Simulation summary

* 3R-NbSe₂: rev-vdW-DF2 formation energy -0.87 eV/atom
* Hg2SeS (P-4m2), 1 + 1 superlattice: SG4 bulk modulus 55 GPa
* orthorhombic Cu₃Si (Pmmn, orthorhombic): PBEsol volume 11.7 Å³/atom
* orthorhombic CsLaCdS₃ (Cmcm, orthorhombic): SOGGA volume 29.6 Å³/atom